Simulation summary

pristine Ru(0001) slab, band of the rock of CH3 bonded to C (mixed with the twist of CH2 bonded to C and S; the higher in wavenumber of 2 such; one mode per cell) at the reacting site after the step EtSH → SEt* + H* (EtSH dissociates at a bond to H), 1.0 nm² supercell by GGA-PBEsol (remark: such values missed their lab check in r2SCAN+rVV10; the product may have lower forms) → harmonic wavenumber 1190 cm-1
Ir(acac)3* + O* → Ir(CH3C(O)CC(CH3)O)(acac)2* + OH* on Ir(211), acac: acetylacetonate by harmonic transition-state theory on RPBE//rev-vdW-DF2 → log10 of the forward rate constant in s⁻¹ (200 °C, per site at unit coverages) 1.7, log10 of the forward rate constant in s⁻¹ (300 °C, per site at unit coverages) 3.7, log10 of the forward rate constant in s⁻¹ (400 °C, per site at unit coverages) 5.1, log10 of the backward rate constant in s⁻¹ (300 °C, per site at unit coverages) 2.3
N(Ga)2(Al) dangling-bond defect near the interfaces of Si3N4 with the polar faces of Al0.25Ga0.75N, 0.9 Å into the Al0.25Ga0.75N from interface 2, the N face, (000-1), of Al0.25Ga0.75N against Si3N4, total charge 0, reaction: N• + H2 → N-H + H by HSE (remark: one path at one site in one model; the released atom ends up bonded, not free; an end point may not be fully relaxed; not checked against measurements) → energy of the initial state relative to the neutral dangling bond alone and H2 in the gas 0.18 eV, reaction energy from separated reactants to separated products -0.35 eV
amorphous Ga2O3, O atom (bonded to 3 Ga; 2.50 Å from the defect) (the higher in coupling of 2 such) at interstitial H (charge -1; as H on metal; nearest metals Ga at 1.5 Å, Ga at 1.9 Å, Ga at 2.9 Å, Ga at 3.2 Å and Ga at 3.3 Å) by HSE06 on r²SCAN geometries (remark: such values missed their lab check; a learned potential made the glass; usually not the lowest form at this charge) → quadrupole coupling C_Q of ¹⁷O 6.45 MHz
low-density amorphous structure of InGaZnO4 at 5.24 grams per cubic centimetre, O atom (bonded to 1 In, 2 Ga and 1 Zn; 2.80 Å from the defect) at an O vacancy (charge 0; the missing O was bonded to 1 In and 2 Zn; nearest metals In at 1.7 Å, Zn at 1.7 Å, Zn at 2.9 Å, Ga at 3.1 Å and Ga at 3.3 Å) by LAK on r²SCAN geometries (remark: such values missed their lab check; a learned potential made the glass) → quadrupole coupling C_Q of ¹⁷O -3.17 MHz
atomic N on the Si-terminated tetragonal WSi2(112) surface, nitrogen coverage of 1.2 nm⁻², most stable position by rev-vdW-DF2 (remark: this method missed its lab check on pure metals) → adsorption energy (N taken from gaseous NH3 minus 3/2 H2, negative if exothermic) -0.13 eV
isolated Ne⁰–Re⁰ atom pair, lowest state found, E(AB) − E(A) − E(B) by scalar-relativistic MP2 (remark: not checked against measurements) → interaction energy (0.25 Å apart) 7167.8 eV, interaction energy (0.3 Å apart) 4593.7 eV, interaction energy (0.6 Å apart) 594.1 eV, interaction energy (0.7 Å apart) 335.2 eV, interaction energy (0.8 Å apart) 199.2 eV
CH2CNHCH* → CH2CNHC* + H* on Co/Si-terminated CoSi(100) by RPBE//rev-vdW-DF2 → activation barrier from the adsorbed reactant 1.07 eV